Within GGA-PBEsol, Ge7Si (P-4m2) (+1% uniaxial strain along [100]) (remark: without LO-TO splitting) is found to have a highest zone-center phonon frequency of 384 cm-1. Within r²SCAN, Co₆Al intermetallic (R3̄, #148) is found to have a net magnetic moment of 1.57 μB/atom. CsAs4N3O6 (P6/mmm) was studied in rev-vdW-DF2, where its mean electron effective mass equals 0.42 m_e. PtAl5 (P-3m1) (on the lattice of NiAl5) was studied in HSE, where its theoretical band gap equals 0.00 eV. GePd₂SiV₂ (Pmc2₁, #26) was studied in r²SCAN, where its net magnetic moment equals 0.47 μB/atom. Ag2CuSnSe4 (I-4) was studied in GAM (remark: doubtful: it includes the strain energy of another functional's geometry), where its formation energy equals -0.11 eV/atom. WTiS4 (Cm) was studied in rev-vdW-DF2, where its formation energy equals -1.09 eV/atom. Within HSE, V₆MnCo intermetallic (Cmmm, #65) ((010)-plane biaxial strain: +0.75%) is found to have a density of states within about 0.4 eV of the Fermi level of 0.655 states/eV per atom, an energy relative to the unstrained cell of 2.086 meV/atom and a mean in-plane stress, positive in tension of 3.599 GPa. Within DFT-LDA, AgCdS₄Sb (I4̄, #82) (with the lattice vectors of AgCdPS₄) is found to have a mean electron effective mass of 0.17 m_e. HgS₃TeZn₃ (R3m, #160) ((0001)-plane biaxial strain: +1.6%) was studied in Stillinger-Weber (force field), where its volume equals 23.2 Å³/atom. barium tin oxide (Ba₃SnO₄) (Amm2, #38) was studied in Hartree-Fock, where its theoretical smallest direct gap equals 9.431 eV. YP (yttrium phosphide) (Fm3̄m, #225) was studied in MS-B86bl, where its theoretical band gap equals 0.00 eV. As measured, YP (Fm-3m) has a band gap of 1.0 eV. Within optB88-vdW, HfSe₆Te₂Zr₃ (P3m1, #156) (pressurized to 4.5 GPa) is found to have a density of states within about 0.4 eV of the Fermi level of 0.239 states/eV per atom. Within r²SCAN+D3(BJ), Se₇Sn₃TeTi (Cm, #8) is found to have a density of states within about 0.4 eV of the Fermi level of 0.290 states/eV per atom. O₄S₃TeZr₄ (I4mm, #107) was studied in rev-vdW-DF2, where its formation energy equals -2.56 eV/atom. Mn3Pt5 (P2/m) (-0.5% biaxial strain in the (001) plane) was studied in GGA-PBEsol, where its volume equals 14.1 Å³/atom.